crystal; space group; theory; remark; result
CoIr4; R-3m, rhombohedral; r2SCAN meta-GGA; -; "logarithmic volume derivative of the magnetic moment 1.23; bulk modulus of elasticity 335 GPa"
Li2Ti2(PO4)3; Pbcn, orthorhombic; HSE06 hybrid DFT; -; calculated electronic band gap 0.29 eV
Ca3Al4Si2; P-62m, hexagonal; r2SCAN meta-GGA; metallic, and in good metals electrons carry most of the heat; "K/μ 1.56; speed of sound (longitudinal) 6.79 km s⁻¹; transverse wave speed c_T 3.99 km s⁻¹; average speed of sound 4.42 km s⁻¹; characteristic Debye temperature Θ 478 K; κ_min 1.1 W/(m·K)"
Nb4NiBi2; I4/mcm; r2SCAN meta-GGA; -; "d_NN(Ni–Ni) 2.41 Å; first-neighbor distance r(Nb–Ni) 2.61 Å; first-neighbor distance r(Nb–Bi) 2.96 Å"